DFT results

When NiAs-type AlP (P63/mmc) is calculated with OFR2, the E_form is -0.4 eV per atom. When AlP (cubic, F-43m) is measured, the formation enthalpy is -164.4 kJ/mol (298 K). We ran PBEsol on tetragonal Ta-Nb-Zn-Tl compound TaNbZn₄Tl₂ (P4/mmm, No. 123) (1:1 superlattice) and found that its E_form is 0.1 eV per atom. When tetragonal BaAg₂SbAs (I4mm, No. 107) (3:3 superlattice) is calculated with r²SCAN, the E_form is -0.6 eV per atom. We ran r²SCAN on cubic Rb₂ZrI₆ (rubidium zirconium iodide) (Fm3̄m, No. 225) and found that its E_form is -1.6 eV per atom. When orthorhombic V-Pd compound VPd₂ (Immm, No. 71) is calculated with LDA, the E_form is -0.3 eV per atom. When rhombohedral Ti₂ZnN (titanium zinc nitride) (R3̄m, No. 166) is calculated with MS0 (remark: doubtful: it includes the strain energy of another functional's geometry), the E_form is -1.1 eV per atom. We ran PET-OMAD-S (machine-learned potential) on tetragonal MgGa₂Se₄ (magnesium gallium selenide) (P4̄2m, No. 111) and found that its E_form is -0.7 eV per atom. We ran PET-OMat-S (machine-learned potential) on La2Ni2Sn2SiGe (Amm2) (1 + 1 superlattice) and found that its E_form is -0.7 eV per atom. When Sc2Rh4Ni2BC (P4/mmm) (1 + 1 superlattice) is calculated with r²SCAN, the E_form is -0.6 eV per atom. When triclinic Cu₄SnGeS₆ (P1, No. 1) (2:2 superlattice) is calculated with PBEsol, the E_form is -0.4 eV per atom. When VC (P63/mmc) is calculated with PBEsol, the E_form is -0.2 eV per atom. In the lab, VC (cubic face-centered, Fm-3m) shows a formation enthalpy of -24.1 kcal/mol. When HgP2 (P63/mmc) is calculated with RPA@r²SCAN (remark: doubtful: it includes the strain energy of another functional's geometry), the E_form is 0.0 eV per atom. When tetragonal Ta-Nb-Mo compound TaNbMo₆ (P4/mmm, No. 123) (2:2 superlattice) is calculated with MACE-MPA-0 (machine-learned potential), the E_form is -0.1 eV per atom. When tetragonal Mn-Co-Fe compound MnCoFe₂ (P4/mmm, No. 123) (3:3 superlattice) is calculated with r²SCAN (remark: doubtful: it includes the strain energy of another functional's geometry), the E_form is 0.0 eV per atom. When rhombohedral Ba-Pt-Pd compound Ba₃PtPd₈ (R3̄m, No. 166) is calculated with PET-OMat-S (machine-learned potential), the E_form is -0.5 eV per atom. We ran SCAN on Zr3Ti3Sn2 (P-6m2) (1 + 1 superlattice) and found that its E_form is -0.3 eV per atom.